Relaxed structures from a DFT study of a Si vacancy near the interface of SiO2 on Si(111)

They can include metastable forms and reference structures, such as a clean host or a free molecule. Learned potentials proposed many of the starting structures, and made any amorphous part.

A periodic cell (H6O85Si181), relaxed in r2SCAN:
272
Lattice="11.5491 0 0 0 13.3358 0 -0.2515 0.7446 30.4363" pbc="T T T"
Si 7.568 0.181 0.636
Si 9.513 3.609 0.554
Si 11.403 0.263 0.691
Si 1.926 3.431 0.729
Si 0 6.877 0.721
Si 3.72 6.919 0.729
Si 9.553 10.235 0.675
Si 1.815 10.251 0.733
Si 5.566 10.303 0.712
Si 3.747 0.368 0.772
Si 5.636 3.576 0.808
Si 7.59 6.827 0.831
Si 7.612 2.442 1.381
Si 11.426 2.49 1.438
Si 7.555 9.137 1.353
Si 1.814 12.501 1.434
Si 1.863 5.699 1.482
Si 9.579 5.786 1.486
Si 11.453 9.109 1.496
Si 5.635 12.5 1.507
Si 9.501 12.452 1.468
Si 5.625 5.797 1.563
Si 3.705 9.125 1.553
Si 3.784 2.477 1.748
Si 7.604 2.446 3.777
Si 11.431 2.476 3.823
Si 9.544 5.78 3.843
Si 7.572 9.125 3.762
Si 1.808 12.475 3.815
Si 9.505 12.459 3.828
Si 1.823 5.754 3.854
Si 5.638 5.798 3.9
Si 3.708 9.114 3.908
Si 11.425 9.116 3.852
Si 5.647 12.469 3.862
Si 3.749 2.465 4.039
Si 9.512 1.349 4.613
Si 7.593 4.673 4.59
Si 5.662 8.028 4.646
Si 9.489 8.011 4.619
Si 7.58 11.334 4.6
Si 3.716 11.355 4.648
Si 11.433 11.353 4.616
Si 1.782 1.341 4.665
Si 5.699 1.341 4.671
Si 3.73 4.699 4.725
Si 11.442 4.677 4.667
Si 1.769 7.978 4.67
Si 1.791 1.34 7.026
Si 5.683 1.333 7.015
Si 9.507 1.349 6.982
Si 7.583 4.68 6.951
Si 11.426 4.682 7.025
Si 1.737 7.979 7.049
Si 5.654 8.02 7.007
Si 9.489 8.004 7.002
Si 3.726 11.343 7.012
Si 7.594 11.326 6.964
Si 11.43 11.355 6.982
Si 3.723 4.694 7.053
Si 3.735 0.234 7.796
Si 7.599 0.204 7.762
Si 11.412 0.234 7.807
Si 1.796 3.569 7.807
Si 5.669 3.57 7.759
Si 9.49 3.578 7.765
Si 3.705 6.924 7.786
Si 7.571 6.887 7.79
Si 1.786 10.223 7.778
Si 5.669 10.24 7.786
Si 9.516 10.232 7.784
Si 11.347 6.864 7.922
Si 5.677 3.572 10.099
Si 9.463 3.566 10.119
Si 3.66 6.927 10.124
Si 1.78 10.212 10.133
Si 5.689 10.225 10.146
Si 7.592 13.512 10.107
Si 11.413 0.248 10.172
Si 1.798 3.58 10.156
Si 7.535 6.873 10.162
Si 9.534 10.23 10.154
Si 3.741 13.567 10.163
Si 11.259 6.81 10.367
Si 7.584 2.39 10.85
Si 3.755 2.49 10.89
Si 11.397 2.499 10.921
Si 5.569 5.799 10.883
Si 3.735 9.148 10.891
Si 7.625 9.107 10.941
Si 1.794 12.444 10.906
Si 5.676 12.439 10.937
Si 1.768 5.798 10.962
Si 11.42 9.089 10.998
Si 9.502 12.451 10.973
Si 9.231 5.635 11.249
Si 3.82 2.546 13.235
Si 7.67 2.516 13.18
Si 5.717 5.821 13.222
Si 3.825 9.221 13.226
Si 1.822 12.525 13.249
Si 11.395 2.701 13.261
Si 1.909 5.854 13.31
Si 7.799 9.028 13.299
Si 5.768 12.465 13.299
Si 9.531 12.514 13.345
Si -0.038 9.142 13.364
Si 7.88 4.854 13.529
Si 1.833 1.491 13.848
Si 5.759 8.067 13.929
Si 5.758 1.413 13.998
Si 3.791 11.434 14.042
Si 9.573 1.451 14.109
Si 11.419 5.009 14.075
Si 1.963 8.084 14.072
Si -0.091 11.402 14.097
Si 3.824 4.73 14.188
Si 9.74 7.806 14.171
Si 7.675 11.289 14.19
Si 7.861 4.794 15.974
Si 1.961 1.399 16.123
Si 5.761 8.091 16.243
Si 5.787 1.464 16.329
Si 0.075 4.793 16.388
Si 1.959 8.092 16.428
Si -0.125 11.412 16.448
Si 3.796 11.41 16.394
Si 9.638 1.478 16.504
Si 9.591 7.976 16.529
Si 3.857 4.773 16.619
Si 7.613 11.357 16.607
Si 5.954 3.731 16.996
Si 3.855 13.666 17.02
Si 7.551 6.851 17.081
Si 1.827 10.335 17.124
Si 0.1 13.68 17.066
Si 1.895 3.492 17.169
Si 9.679 3.772 17.182
Si 0.06 6.984 17.242
Si 7.662 13.684 17.171
Si 3.934 7.094 17.303
Si 5.618 10.199 17.271
Si 9.556 10.194 17.319
H 3.796 13.737 18.498
O 6.368 3.951 18.593
O 7.023 6.516 18.633
O 0.563 0.505 18.651
O 1.585 3.034 18.746
O 7.455 0.542 18.799
O 9.745 4.011 18.827
O 1.686 10.363 18.757
O 4.211 7.468 18.913
O 5.313 9.882 18.886
O 9.593 9.927 18.96
Si 1.229 1.672 19.558
Si 6.668 5.222 19.57
Si 0.261 6.876 19.561
H 1.304 5.897 19.941
Si 4.606 8.758 19.85
O 10.342 6.325 20.081
O 8.037 11.68 20.064
Si 9.584 4.883 20.197
O 0.671 8.343 20.178
Si 1.683 9.62 20.184
Si 8.061 13.287 20.16
O 2.554 1.097 20.282
Si 8.959 10.391 20.375
O 9.561 13.83 20.368
O 7.994 4.992 20.459
O 3.215 9.238 20.523
O 5.39 5.365 20.578
O 0.154 1.955 20.725
O 5.597 8.5 21.125
O 8.051 9.267 21.094
O 1.205 10.708 21.27
Si 10.673 0.935 21.447
O 10.127 10.759 21.403
O 7.206 13.756 21.414
O 10.182 4.169 21.497
O 4.783 1.381 21.553
Si 3.185 1.456 21.717
O -0.105 12.947 21.948
Si -0.064 11.335 22.03
Si 6.753 9.181 22.06
O 2.734 2.952 22.157
Si 5.226 5.51 22.193
Si 6.048 0.867 22.402
O 6.644 6.128 22.642
O 1.391 6.749 22.581
O 6.324 10.649 22.596
O 10.065 1.817 22.669
O 3.952 6.419 22.67
Si 10.466 3.388 22.869
O 2.664 13.767 22.867
O 5.166 4.097 22.981
H 0.617 7.164 22.967
O 0.453 3.51 23.271
O 5.582 12.99 23.334
O 6.636 2.006 23.368
Si 2.017 3.397 23.547
O 7.098 8.425 23.47
Si 2.595 6.324 23.584
O 0.011 10.871 23.562
Si 6.046 11.565 23.895
Si 7.005 6.9 24.001
Si 5.999 3.284 24.099
O 9.692 4.059 24.102
O 2.542 4.799 24.096
Si 2.271 0.698 24.426
O 8.402 6.344 24.633
O 2.333 2.288 24.68
O 0.751 13.587 24.688
O 7.214 4.072 24.784
O 4.826 11.038 24.808
O 7.34 11.729 24.868
H 9.861 13.051 24.861
O 5.768 6.606 25.035
O 2.404 7.164 24.972
Si 0.723 10.58 24.971
O 2.304 10.871 24.951
Si 8.632 4.778 25.054
O 4.997 2.872 25.3
O 0.582 9.012 25.279
O 3.311 13.24 25.377
Si 3.551 11.652 25.592
Si 11.1 13.044 25.633
Si 1.489 7.931 26.067
O 0.018 11.539 26.067
Si 7.548 11.971 26.459
O 9.073 4.646 26.605
Si 5.713 6.245 26.623
O 7.548 13.542 26.825
Si 5.055 3.23 26.879
O 0.368 7.12 26.942
O 8.948 11.285 26.901
O 10.912 13.963 26.938
O 5.771 4.68 27.012
O 7.031 6.992 27.145
O 2.485 8.595 27.161
O 3.764 11.423 27.183
O 4.352 6.777 27.279
O 6.371 11.277 27.297
O 3.6 3.283 27.557
O 5.879 2.085 27.654
O 8.436 2.431 27.838
O 10.902 3.142 27.803
O 10.637 9.355 27.787
Si 7.274 1.341 27.943
O 1.532 1.747 27.92
Si 9.393 3.715 27.893
Si -0.069 1.646 28.04
Si 3.762 8.079 28.013
O 4.916 9.204 28.007
Si 5.02 10.815 28.011
O 9.473 7.03 28.051
Si 10.915 7.764 28.054
Si 9.31 10.247 28.085
O 8.067 9.21 28.224
Si 7.972 7.597 28.272
Si 2.665 2.61 28.68
O 9.207 4.452 29.33
O 7.254 14.049 29.431
O 11.045 1.063 29.483
O -0.003 7.583 29.524
O 3.355 7.707 29.521
O 9.454 11.07 29.465
O 5.031 11.307 29.539
O 3.494 1.557 29.607
O 1.967 3.793 29.568
O 7.287 7.193 29.663
H 1.587 10.938 29.677
H 5.216 4.332 29.762

A periodic cell (H6O85Si181, charge +2), relaxed in r2SCAN:
272
Lattice="11.5491 0 0 0 13.3358 0 -0.2515 0.7446 30.4363" pbc="T T T"
Si 9.521 3.612 0.546
Si 7.586 0.185 0.63
Si 11.414 0.267 0.676
Si 1.938 3.432 0.717
Si 0.011 6.877 0.716
Si 3.731 6.917 0.723
Si 9.567 10.242 0.665
Si 1.831 10.251 0.721
Si 5.577 10.312 0.696
Si 3.758 0.373 0.758
Si 5.654 3.583 0.801
Si 7.599 6.831 0.828
Si 7.572 9.145 1.344
Si 7.629 2.447 1.381
Si 11.441 2.494 1.429
Si 1.829 12.503 1.42
Si 1.879 5.699 1.48
Si 9.595 5.79 1.48
Si 3.727 9.128 1.544
Si 11.471 9.113 1.486
Si 5.653 12.507 1.498
Si 9.52 12.457 1.466
Si 5.642 5.8 1.568
Si 3.805 2.485 1.738
Si 7.59 9.138 3.75
Si 7.62 2.456 3.775
Si 11.447 2.482 3.81
Si 1.844 5.757 3.846
Si 9.56 5.788 3.836
Si 11.446 9.121 3.838
Si 1.821 12.481 3.795
Si 9.521 12.469 3.822
Si 5.659 5.805 3.902
Si 3.734 9.124 3.894
Si 5.663 12.481 3.85
Si 3.765 2.471 4.027
Si 1.801 1.346 4.648
Si 9.531 1.36 4.608
Si 7.617 4.681 4.594
Si 1.799 7.986 4.647
Si 5.691 8.036 4.643
Si 9.508 8.021 4.603
Si 7.596 11.347 4.593
Si 3.733 11.366 4.63
Si 11.451 11.356 4.598
Si 5.718 1.351 4.665
Si 3.754 4.704 4.719
Si 11.463 4.682 4.652
Si 1.809 1.343 7.006
Si 5.7 1.346 7.009
Si 9.527 1.36 6.979
Si 3.753 4.699 7.045
Si 7.61 4.692 6.961
Si 11.456 4.689 7.009
Si 1.787 7.996 7.018
Si 5.684 8.034 7.005
Si 9.513 8.021 6.985
Si 7.606 11.346 6.956
Si 3.74 11.36 6.989
Si 11.447 11.358 6.957
Si 3.753 0.246 7.784
Si 7.617 0.224 7.763
Si 11.432 0.232 7.781
Si 1.825 3.571 7.786
Si 5.696 3.58 7.761
Si 9.524 3.594 7.766
Si 3.743 6.929 7.776
Si 7.608 6.902 7.794
Si 1.806 10.235 7.754
Si 9.53 10.248 7.763
Si 5.678 10.26 7.767
Si 11.396 6.887 7.854
Si 1.837 3.577 10.132
Si 5.712 3.584 10.102
Si 9.515 3.577 10.139
Si 3.725 6.933 10.114
Si 1.804 10.226 10.106
Si 5.679 10.258 10.122
Si 9.537 10.256 10.13
Si 7.611 13.544 10.111
Si 11.434 13.563 10.139
Si 7.575 6.909 10.183
Si 3.757 13.583 10.151
Si 11.365 6.864 10.277
Si 7.62 2.425 10.872
Si 3.787 2.498 10.887
Si 11.449 2.467 10.878
Si 1.825 5.797 10.914
Si 5.627 5.801 10.9
Si 3.744 9.153 10.882
Si 7.613 9.158 10.907
Si 1.817 12.444 10.894
Si 5.69 12.468 10.933
Si 11.432 9.122 10.954
Si 9.512 12.465 10.965
Si 9.395 5.727 11.126
Si -0.089 2.466 13.216
Si 3.841 2.549 13.23
Si 7.716 2.528 13.207
Si 5.744 5.837 13.242
Si 3.761 9.191 13.218
Si 1.83 12.451 13.237
Si 1.932 5.842 13.258
Si -0.078 9.123 13.316
Si 7.615 9.183 13.26
Si 5.726 12.503 13.294
Si 9.506 12.491 13.338
Si 7.881 4.852 13.71
Si 1.916 1.388 13.864
Si 5.771 1.442 14.017
Si 5.688 8.071 13.959
Si 9.576 1.395 14.138
Si 0.172 4.596 14.103
Si 1.895 8.053 14.083
Si 3.785 11.396 14.051
Si 11.428 11.384 14.102
Si 3.838 4.723 14.204
Si 9.505 8.191 14.207
Si 7.61 11.373 14.223
Si 1.952 1.355 16.14
Si 7.813 4.75 16.085
Si 5.763 1.445 16.346
Si 5.716 8.08 16.27
Si 0.03 4.752 16.398
Si 1.924 8.073 16.43
Si 3.77 11.387 16.397
Si 9.627 1.432 16.528
Si 9.519 7.95 16.54
Si 11.397 11.379 16.451
Si 3.821 4.763 16.634
Si 7.566 11.352 16.639
Si 3.843 13.633 17.047
Si 5.897 3.695 17.062
Si 7.481 6.825 17.131
Si 1.802 10.315 17.131
Si 0.089 13.642 17.088
Si 1.877 3.448 17.182
Si 9.649 3.713 17.224
Si 0.016 6.966 17.199
Si 7.634 13.674 17.205
Si 3.893 7.079 17.33
Si 5.577 10.184 17.305
Si 9.515 10.193 17.335
H 3.802 13.696 18.526
O 6.304 3.928 18.647
O 0.566 0.47 18.659
O 1.557 3.006 18.748
O 6.973 6.5 18.679
O 7.422 0.558 18.82
O 1.675 10.347 18.756
O 9.746 3.968 18.852
O 4.171 7.456 18.928
O 5.263 9.867 18.907
O 9.577 9.897 18.961
Si 0.212 6.857 19.539
Si 1.216 1.643 19.579
Si 6.627 5.199 19.622
H 1.262 5.875 19.887
Si 4.564 8.742 19.883
O 10.294 6.31 20.049
O 8.027 11.669 20.008
O 0.627 8.325 20.13
Si 9.565 4.857 20.218
Si 1.642 9.601 20.187
Si 8.043 13.273 20.171
O 2.554 1.087 20.282
Si 8.928 10.378 20.376
O 9.543 13.82 20.358
O 7.974 4.949 20.468
O 3.166 9.21 20.54
O 5.352 5.354 20.615
O 0.132 1.933 20.726
O 5.56 8.491 21.145
O 8.005 9.258 21.071
O 1.148 10.687 21.258
O 10.082 10.754 21.411
O 7.197 13.702 21.437
Si 10.643 0.922 21.456
O 4.785 1.363 21.544
O 10.193 4.177 21.514
Si 3.189 1.446 21.721
Si -0.104 11.321 22.043
O -0.139 12.933 21.954
O 2.739 2.945 22.15
Si 6.726 9.179 22.069
Si 5.203 5.508 22.235
Si 6.04 0.853 22.415
O 6.632 6.127 22.647
O 1.372 6.762 22.576
O 6.309 10.653 22.592
O 10.021 1.815 22.66
O 3.932 6.423 22.689
Si 10.461 3.374 22.883
O 2.66 13.756 22.863
O 5.147 4.097 23.021
H 0.589 7.152 22.973
O 6.639 2.01 23.35
O 0.452 3.441 23.266
O 5.564 12.991 23.358
Si 2.018 3.38 23.545
O 7.093 8.425 23.471
Si 2.567 6.324 23.589
O -0.011 10.854 23.569
Si 6.034 11.56 23.903
Si 7.005 6.9 24.006
Si 6.008 3.273 24.111
O 9.709 4.066 24.114
O 2.503 4.796 24.087
Si 2.273 0.688 24.426
O 8.404 6.346 24.63
O 2.36 2.279 24.677
O 0.747 13.594 24.679
O 7.228 4.067 24.778
O 4.817 11.019 24.81
O 2.292 10.857 24.945
O 7.335 11.72 24.866
H 9.857 13.054 24.858
O 5.769 6.604 25.037
O 2.386 7.16 24.977
Si 0.709 10.573 24.978
Si 8.638 4.782 25.058
O 5.028 2.84 25.32
O 0.565 9.008 25.295
O 3.303 13.223 25.377
Si 3.54 11.634 25.591
Si 11.098 13.049 25.627
Si 1.477 7.927 26.075
O 0.014 11.545 26.067
Si 7.544 11.964 26.456
O 9.074 4.655 26.61
Si 5.717 6.246 26.625
O 7.539 13.537 26.823
Si 5.076 3.228 26.891
O 0.36 7.109 26.949
O 8.944 11.281 26.9
O 10.913 13.972 26.931
O 5.787 4.681 27.012
O 7.027 7.007 27.147
O 2.479 8.587 27.169
O 3.753 11.407 27.182
O 4.351 6.77 27.28
O 6.367 11.266 27.291
O 3.614 3.29 27.557
O 5.894 2.096 27.692
O 8.458 2.421 27.828
O 10.916 3.153 27.805
O 10.637 9.352 27.795
Si 7.289 1.339 27.941
O 1.54 1.748 27.914
Si 9.402 3.714 27.886
Si -0.061 1.653 28.027
Si 3.76 8.07 28.011
O 4.911 9.198 28.025
Si 5.016 10.809 28.004
O 9.47 7.029 28.067
Si 10.912 7.761 28.056
Si 9.314 10.249 28.085
Si 7.971 7.602 28.276
O 8.07 9.215 28.253
Si 2.674 2.613 28.667
O 9.21 4.445 29.329
O 7.287 14.045 29.433
O 11.055 1.068 29.475
O 0.005 7.578 29.526
O 3.357 7.69 29.523
O 9.47 11.082 29.462
O 5.036 11.316 29.532
O 3.502 1.562 29.601
O 1.978 3.794 29.565
O 7.285 7.186 29.668
H 1.608 10.932 29.666
H 5.239 4.344 29.756

A periodic cell (H6O85Si181, charge +1, net moment 1 μB), relaxed in r2SCAN:
272
Lattice="11.5491 0 0 0 13.3358 0 -0.2515 0.7446 30.4363" pbc="T T T"
Si 7.579 0.19 0.635
Si 9.518 3.615 0.552
Si 11.41 0.271 0.687
Si 1.933 3.438 0.728
Si 0.007 6.882 0.72
Si 3.727 6.924 0.729
Si 9.562 10.244 0.674
Si 1.826 10.256 0.729
Si 5.575 10.311 0.709
Si 3.755 0.376 0.767
Si 5.645 3.585 0.807
Si 7.596 6.834 0.831
Si 7.564 9.146 1.35
Si 7.62 2.451 1.382
Si 11.433 2.498 1.433
Si 1.821 12.507 1.424
Si 1.87 5.705 1.48
Si 9.586 5.793 1.482
Si 3.716 9.131 1.55
Si 11.463 9.116 1.49
Si 5.644 12.508 1.5
Si 9.51 12.462 1.468
Si 5.633 5.804 1.565
Si 3.793 2.485 1.743
Si 7.613 2.457 3.778
Si 11.44 2.484 3.818
Si 9.554 5.788 3.839
Si 7.583 9.136 3.757
Si 11.437 9.122 3.845
Si 1.815 12.483 3.803
Si 9.514 12.47 3.826
Si 1.835 5.76 3.851
Si 5.652 5.806 3.901
Si 3.723 9.122 3.903
Si 5.656 12.479 3.855
Si 3.759 2.472 4.034
Si 9.522 1.361 4.613
Si 7.607 4.683 4.593
Si 5.678 8.036 4.645
Si 9.5 8.02 4.611
Si 7.588 11.345 4.594
Si 3.724 11.366 4.635
Si 11.443 11.359 4.603
Si 1.792 1.349 4.654
Si 5.709 1.35 4.666
Si 3.743 4.705 4.72
Si 11.453 4.685 4.66
Si 1.784 7.986 4.659
Si 1.801 1.346 7.013
Si 5.694 1.344 7.01
Si 9.518 1.362 6.984
Si 3.742 4.7 7.047
Si 7.602 4.691 6.958
Si 11.443 4.69 7.018
Si 1.762 7.989 7.036
Si 5.674 8.03 7.007
Si 9.504 8.015 6.993
Si 7.6 11.341 6.957
Si 3.732 11.357 6.995
Si 11.438 11.359 6.964
Si 3.745 0.245 7.786
Si 7.61 0.219 7.761
Si 11.424 0.234 7.788
Si 1.813 3.574 7.793
Si 5.686 3.579 7.758
Si 9.511 3.593 7.776
Si 3.727 6.93 7.778
Si 7.594 6.898 7.799
Si 1.796 10.232 7.761
Si 9.522 10.244 7.769
Si 5.671 10.256 7.77
Si 11.37 6.878 7.895
Si 1.823 3.58 10.14
Si 5.701 3.583 10.098
Si 9.494 3.581 10.14
Si 3.697 6.934 10.115
Si 1.791 10.221 10.114
Si 9.532 10.25 10.136
Si 5.678 10.251 10.126
Si 7.603 13.534 10.107
Si 11.426 13.571 10.146
Si 7.565 6.894 10.182
Si 3.751 13.581 10.153
Si 11.308 6.837 10.332
Si 7.607 2.412 10.862
Si 3.777 2.5 10.886
Si 11.431 2.477 10.888
Si 1.8 5.801 10.931
Si 5.604 5.805 10.89
Si 7.611 9.146 10.914
Si 3.737 9.155 10.882
Si 1.809 12.446 10.896
Si 5.684 12.461 10.932
Si 11.423 9.111 10.969
Si 9.508 12.463 10.967
Si 9.314 5.683 11.236
Si -0.091 2.51 13.225
Si 7.707 2.538 13.192
Si 3.841 2.561 13.228
Si 5.757 5.834 13.229
Si 3.776 9.203 13.219
Si 1.837 12.476 13.239
Si 1.947 5.848 13.272
Si -0.067 9.149 13.331
Si 7.648 9.174 13.269
Si 5.737 12.511 13.293
Si 9.515 12.504 13.339
Si 7.926 4.876 13.6
Si 1.909 1.415 13.86
Si 5.706 8.075 13.945
Si 5.773 1.449 14.007
Si 3.793 11.411 14.046
Si 9.577 1.416 14.126
Si 0.134 4.669 14.097
Si 1.91 8.068 14.078
Si -0.104 11.404 14.1
Si 3.857 4.739 14.194
Si 9.546 8.155 14.204
Si 7.622 11.371 14.213
Si 7.848 4.786 16.018
Si 1.961 1.38 16.137
Si 5.776 1.465 16.337
Si 5.734 8.095 16.256
Si 0.061 4.765 16.403
Si 1.939 8.089 16.426
Si 3.783 11.405 16.394
Si 11.409 11.402 16.449
Si 9.635 1.458 16.517
Si 9.542 7.985 16.546
Si 3.846 4.775 16.624
Si 7.585 11.367 16.632
Si 5.936 3.724 17.022
Si 3.855 13.655 17.039
Si 7.512 6.847 17.103
Si 1.815 10.332 17.125
Si 0.099 13.666 17.081
Si 1.899 3.472 17.187
Si 9.665 3.745 17.202
Si 0.031 6.981 17.201
Si 7.648 13.69 17.195
Si 3.913 7.093 17.318
Si 5.595 10.199 17.292
Si 9.536 10.21 17.341
H 3.812 13.716 18.518
O 6.347 3.95 18.613
O 0.571 0.49 18.657
O 6.996 6.518 18.653
O 7.44 0.567 18.815
O 1.593 3.017 18.757
O 9.747 3.994 18.837
O 1.684 10.363 18.753
O 4.186 7.469 18.922
O 5.282 9.881 18.899
O 9.592 9.939 18.975
Si 0.233 6.871 19.533
Si 1.232 1.655 19.576
Si 6.65 5.219 19.594
H 1.283 5.891 19.888
Si 4.579 8.757 19.87
O 8.021 11.687 20.041
O 10.319 6.323 20.056
O 0.647 8.338 20.137
Si 9.576 4.875 20.205
Si 1.657 9.616 20.182
Si 8.052 13.293 20.17
O 2.557 1.082 20.292
Si 8.937 10.401 20.387
O 9.557 13.827 20.363
O 7.986 4.979 20.461
O 3.185 9.23 20.534
O 5.374 5.365 20.594
O 0.146 1.949 20.725
O 5.574 8.503 21.136
O 8.022 9.272 21.082
O 1.161 10.699 21.258
O 10.09 10.775 21.427
O 7.209 13.748 21.432
Si 10.66 0.936 21.452
O 10.192 4.181 21.503
O 4.788 1.378 21.554
Si 3.191 1.451 21.727
Si -0.088 11.337 22.043
O -0.117 12.949 21.954
Si 6.735 9.187 22.067
O 2.736 2.948 22.154
Si 5.216 5.515 22.213
Si 6.048 0.87 22.416
O 6.639 6.135 22.644
O 1.386 6.765 22.572
O 6.313 10.658 22.596
O 10.042 1.825 22.662
O 3.943 6.428 22.677
Si 10.463 3.39 22.875
O 2.668 13.763 22.875
O 5.158 4.104 22.999
H 0.603 7.158 22.965
O 0.453 3.481 23.268
O 6.638 2.018 23.367
O 5.579 12.999 23.351
Si 2.018 3.393 23.547
O 7.092 8.432 23.471
Si 2.582 6.331 23.584
O 0.006 10.871 23.57
Si 6.042 11.569 23.904
Si 7.004 6.906 24.005
Si 6.003 3.289 24.109
O 9.699 4.074 24.104
O 2.523 4.804 24.086
Si 2.274 0.699 24.435
O 8.404 6.355 24.631
O 2.347 2.291 24.68
O 0.751 13.597 24.688
O 7.221 4.082 24.783
O 4.823 11.038 24.813
O 7.341 11.727 24.869
H 9.862 13.057 24.862
O 5.768 6.609 25.037
O 2.393 7.167 24.972
Si 0.719 10.584 24.98
O 2.301 10.873 24.953
Si 8.636 4.79 25.057
O 5.009 2.87 25.312
O 0.576 9.017 25.288
O 3.309 13.24 25.387
Si 3.548 11.65 25.599
Si 11.1 13.053 25.636
Si 1.483 7.934 26.072
O 0.018 11.548 26.072
Si 7.548 11.973 26.461
O 9.077 4.66 26.607
Si 5.716 6.252 26.626
O 7.542 13.545 26.825
Si 5.065 3.238 26.889
O 0.363 7.12 26.946
O 8.949 11.291 26.904
O 10.912 13.975 26.938
O 5.783 4.688 27.016
O 7.029 7.01 27.145
O 2.483 8.595 27.165
O 3.761 11.42 27.189
O 4.351 6.779 27.28
O 6.371 11.275 27.295
O 3.607 3.296 27.561
O 5.885 2.096 27.673
O 8.446 2.434 27.824
O 10.909 3.155 27.805
O 10.638 9.36 27.793
Si 7.282 1.348 27.942
O 1.536 1.756 27.918
Si 9.397 3.722 27.89
Si -0.065 1.657 28.037
Si 3.762 8.079 28.014
O 4.915 9.205 28.015
Si 5.021 10.815 28.011
O 9.471 7.036 28.06
Si 10.913 7.769 28.056
Si 9.314 10.255 28.089
O 8.07 9.22 28.24
Si 7.971 7.608 28.276
Si 2.669 2.62 28.678
O 9.205 4.453 29.33
O 7.275 0.722 29.433
O 11.05 1.075 29.482
O 0.002 7.585 29.526
O 3.357 7.705 29.524
O 9.464 11.083 29.467
O 5.038 11.313 29.539
O 3.499 1.566 29.605
O 1.971 3.8 29.57
O 7.284 7.198 29.665
H 1.601 10.939 29.673
H 5.227 4.345 29.762
